First-principles data

the reaction cyclo[CH(O)CHCHCHCHCH]* + O* → cyclo[CCH(O)CHCHCHCH]* + OH* on Ru(10-11) by r²SCAN+rVV10//rev-vdW-DF2 (remark: the same calculation in rev-vdW-DF2 missed its lab check) → activation barrier with respect to the separately adsorbed reactants 1.71 eV
bare, unpassivated (001) surface of the monoclinic polymorph of HfO2, C atom (in C2H6Al; bonded to 3 H and Al) of reacted AlMe3 (split into C2H6Al (on Hf and O) and CH3 (on Hf)), adsorbed at a surface density of 0.95 × 10¹⁴ per cm² by r²SCAN+rVV10 (remark: the surface is metastable, as it has a lower form; other products may be lower) → bond length d(C-H) 1.09 angstrom, bond length d(C-Al) 1.94 angstrom, height h above the top non-H atom of the adsorbate-free slab 3.0 angstrom
pristine β-Si3N4(0001), surface Si atom (bonded to 3 N, and to F of the adsorbate; 0.2 Å below the adsorbate-free surface's top heavy atom; one of 3 alike) beside reacted WF6 (split into F4W (on N and Si) and 2 × F (on Si)), adsorbed at a surface density of 0.67 × 10¹⁴ per cm² by r²SCAN on r²SCAN+rVV10 geometries (remark: the surface is metastable, as it has a lower form; other products may be lower) → initial-state Bader charge of Si (no core hole) 3.12 e, net Bader charge of the core-ionized silicon atom, core-hole charge included 3.16 e, initial-state ΔBE(Si 2p3/2) range across like atoms (max − min) 0.29 eV
Al0.75Sc0.25N in the flat-layer P6_3/mmc-type hexagonal structure (planarity imposed), with Ca on 2.08% and Zr on 2.08% of cation sites, zero pressure, one Al34Sc12ZrCaN48 SQS by r²SCAN (remark: not checked against measurements) → energy above the wurtzite phase 124.3 meV per formula unit
gas-phase dissociative electron attachment e⁻ + SiEtF → SiF⁻ + C2H5 by PBE0-D3(BJ)//ωB97X-D3(BJ) (remark: not checked against measurements) → 0 K thermochemical threshold energy 1.96 eV
rupture of the silicon–oxygen bond of the low-k organosilicate model compound Si(CH3)3-OSiH3 by the combined action of H3PO4 and H3O⁺ in an aqueous medium, 1 M pre-complexed etchant, +3 explicit H2O, direct reaction, no adduct formed by ωB97M-V/SMD//B3LYP-D4 (remark: this method missed its lab check; the change with temperature is unreliable) → ΔG‡ at 80 °C (maximum rise in G from the reactants or any prior minimum) 94.4 kJ/mol, log10 k (Eyring, per bond, k in s⁻¹, 80 °C, 1 M preassociated etchant) -1.1, ΔG‡ at 160 °C (maximum rise in G from the reactants or any prior minimum) 108.9 kJ/mol, log10 k (Eyring, per bond, k in s⁻¹, 160 °C, 1 M preassociated etchant) -0.2
bare (111)-oriented Cu2O surface, ordered monolayer of the thiol C11H24OS (R-SH → RS* + H*, R = 11-hydroxyundecyl, H* on a surface anion), surface density 3.23 molecules per nm², 1 in each cell by optB88-vdW on rev-vdW-DF2 geometries (remark: this kind of calculation missed its lab check; such changes were mostly too negative; a non-stoichiometric surface may be more stable; includes a rearrangement of the surface) → coating-induced vacuum level shift without band bending -1.67 eV
diamond cubic silicon (Fd-3m, #227), Nb interstitial (Nb_i), most stable geometry for each charge state by r²SCAN → Ω_rel for q = +2 with E_F at the valence-band maximum 12.2 Å^3, relaxation volume ΔV_rel of the +2 charge state, Fermi energy at the conduction band edge 6.6 Å^3, strain derivative of the defect formation energy, dE_f/dε, for biaxial tension in the (001) plane, q = +2, E_F at the VBM -94 meV/%, rate of change of formation energy with axial tensile strain, stress applied along [110] only, charge +2, electron chemical potential at the valence band maximum -44 meV/%
amorphous In-Ga-Zn oxide (In:Ga:Zn = 3:2:1), H atom (neighbours In at 1.80 Å (which has 5 O), In at 2.36 Å (6 O); nearest O at 2.55 and 2.57 Å) at an O vacancy holding one H (charge +1; as H on metal; the missing O was bonded to 2 In and 2 Ga; nearest metals In at 2.0 Å, Ga at 2.3 Å, In at 2.3 Å, Ga at 2.4 Å and In at 2.9 Å) by r²SCAN (remark: such values missed their lab check, which had only other elements; a learned potential made the glass) → ²H QCC (C_Q) 0.050 MHz, EFG asymmetry parameter η 0.15
amorphous InGaZnO_x (In/Ga/Zn molar ratio 2/3/1), O atom (bonded to 2 Ga and 1 Zn; 3.34 Å from the defect) at an O vacancy holding one H (charge +1; as H on metal; the missing O was bonded to 1 In, 2 Ga and 1 Zn; nearest metals Ga at 2.0 Å, Ga at 2.2 Å, Zn at 2.2 Å, In at 2.6 Å and Ga at 2.9 Å) by r²SCAN (remark: such values missed their lab check; a learned potential made the glass; includes a lasting rearrangement of the glass) → ¹⁷O quadrupole coupling constant (C_Q) 4.98 MHz, EFG asymmetry parameter η 0.68
a-In-Zn-O (cation ratio In:Zn = 1:1), O atom (bonded to 2 In and 2 Zn; 3.74 Å from the defect) at an O vacancy (charge +2; the missing O was bonded to 4 In; nearest metals In at 1.8 Å, In at 2.3 Å, In at 2.7 Å, In at 2.7 Å and In at 3.4 Å) by r²SCAN (remark: not checked against measurements; a learned potential made the glass; the structure isn't a minimum in HSE06; includes a lasting rearrangement of the glass; without the cell's charged background, about 0.2 eV higher per unit of positive charge; with the core hole its sign may differ) → initial-state O 1s core-level shift (CLS) from the mean O binding energy in the defect-free film 0.05 eV, initial-state O 1s core-level binding energy shift relative to the same atom in the defect-free structure -0.04 eV
neutral Zn atom interacting with a neutral Cs atom in vacuum, state: lowest found, energy reference: free atoms by scalar-relativistic Hartree-Fock (remark: not checked against measurements) → interaction energy ΔE_int at 0.3 Å 9821.7 eV, interaction energy ΔE_int at 0.35 Å 6627.3 eV, interaction energy ΔE_int at 0.4 Å 4659.4 eV, interaction energy ΔE_int at 0.45 Å 3275.3 eV, interaction energy ΔE_int at 0.5 Å 2353.8 eV, interaction energy ΔE_int at 0.6 Å 1314.4 eV
aqueous conversion of [La(HO2)(OH)(H2O)6]⁺ (capped square antiprismatic, singlet, ligand bound by 1 O and 1 OH, protonated at coordinated O) to [La(HO2)(OH)(H2O)5]⁺ (dodecahedral, singlet, ligand bound by 1 O and 1 OH, protonated at coordinated O), balanced by liquid water; ligand, in any protonation state: peroxide by ωB97M-V/SMD//B3LYP-D4 with 12 explicit outer waters and a learned potential's vibrations (remark: not checked against measurements; unsure by about 10 kJ/mol) → standard free energy change ΔG° at 25 °C 16.0 kJ/mol
osmium (P6_3/mmc, #194), free-standing 0.22 nm thick (0001) film, 1 ML, T = 300 K, I ∥ [11-20] by RPBE on rescaled r²SCAN geometries (remark: not checked against measurements; the relaxation wasn't fully converged; functionals differ widely on its moments) → ballistic-limit G/W 10.6 G₀/nm, area-specific ballistic conductance G_bal/A 3.79 ×10¹⁵ S/m², ballistic conductance per unit area relative to bulk 3.24, ratio of electrical conductivity to that of the bulk for a common constant relaxation time 3.62, relative contribution of the majority spin channel to the total ballistic conductance 46 %
gaseous GeHF3, name: trifluorogermane by ωB97X-D3(BJ) → Ge partial atomic charge (Hirshfeld) 0.66 e, H partial atomic charge (Hirshfeld) 0.00 e, Hirshfeld partial charge on each fluorine atom -0.22 e
the reactant complex of the gas-phase addition MoO2Cl2 + NH3 → MoO(NH2)(OH)Cl2, singlet by PW6B95-D3(BJ)//ωB97X-D3(BJ) (remark: not checked against measurements) → relative enthalpy ΔH at 298 K (isolated reactants taken as zero) -63.9 kJ/mol
molybdenum disilicide (I4/mmm, #139), Ru diffusing by the vacancy mechanism, Mo-site species + V_Mo pair, chemical-potential range cut off by elemental precipitation or spontaneous vacancies, stability against other compounds not imposed by optB86b-vdW on r²SCAN geometries (remark: the same calculation in r2SCAN missed its lab check; may not be converged with the cell's size; an upper bound; diffusion in real samples may be far faster) → E_a for diffusion, equilibrium c_v, Mo-rich 9.32 eV, E_a for diffusion, equilibrium c_v, Si-rich 7.94 eV
B:AlN (layered hexagonal, held planar, 25 cat.% B, full dopant columns along [0001]), fully relaxed Al36B12N48 supercell by r²SCAN+rVV10 (remark: not checked against measurements) → energy above the wurtzite phase 467.4 meV per formula unit
loss of CO from IrH(CO)3 to give IrH(CO)2 in the gas phase by ωB97M-V//ωB97X-D3(BJ) (remark: not checked against measurements) → dissociation energy at 0 K 1.95 eV
protolytic elimination of HCl from SiHCl3 + CH3OH to form SiHCl2OCH3 in the gas phase by PW6B95-D3(BJ)//ωB97X-D3(BJ) → ΔH of reaction at 298 K -24.7 kJ/mol
CrB-type strontium monogermanide, relaxed using the r2SCAN functional, c the shortest axis and b the longest by LAK → a-axis ρ₀λ figure of merit in the constant-mean-free-path approximation 49.9 ×10⁻¹⁶ Ω m², b-axis ρ₀λ figure of merit in the constant-mean-free-path approximation 111 ×10⁻¹⁶ Ω m², (ρ₀λ)_c, constant mean free path 30.4 ×10⁻¹⁶ Ω m², resistivity times electron mean free path (same λ for all states, from the directional mean of the conductivity) 48.4 ×10⁻¹⁶ Ω m²
NiAs-type CuSn by GGA-PBEsol → a 4.116 angstrom, lattice parameter c 4.983 angstrom; vs experiment: a = 4.19, c = 5.08 Å (NiAs type)
AsBr2 + F channel of gas-phase AsFBr2 dissociation by ωB97M-V//ωB97X-D3(BJ) (remark: not checked against measurements) → dissociation energy at 0 K 4.41 eV
wurtzite-type Al0.75Sc0.25N with yttrium substituted on 8.33% of the cation sites, (0001)-oriented film at -1% biaxial strain, single Al32Sc12Y4N48 special quasirandom structure by DFT-LDA (remark: not checked against measurements) → open-circuit longitudinal sound velocity along the c axis 8.62 km s⁻¹